{"compound": "Ni2SeS3", "system": "ultrathin sheet", "method": "HSE", "electron affinity χ [eV]": 5.00}